DFT results

We ran DFT-r2SCAN on Ba₂Au₅Ga₂ in P4/mmm and found that its permittivity at 633 nm (ε1) is -2.3 and its permittivity at 633 nm (ε2) is 11.